DFT results

We ran r2SCAN meta-GGA on N on O's site with added H near the interface of amorphous Al2O3 on bixbyite In2O3(001) (7.2 Å into the bixbyite In2O3 from interface 1) (remark: one site in one model; shallow levels aren't counted; the passivant doesn't stay bonded at the defect; includes a wider rearrangement of the stack; its depth differs with its charge) and found that its stable charge with the Fermi level at the VBM of bixbyite In2O3 is 5 e.